When the reaction Hf-N + HF → Hf-F + H-N of one molecule with one Hf-N bond in Hf2Si2O5N2 with an amorphous structure (minimum from a search over such bonds) is calculated with rev-vdW-DF2 on r2SCAN+rVV10 geometries (remark: the same calculation in r2SCAN+rVV10 missed its lab check on reaction energies; a learned potential made the glass; the search is unsure in glasses with a metal; the attacked bond doesn't fully break), the reaction energy relative to the gas-phase molecule and the pristine glass (negative = exothermic) is -1.96 eV.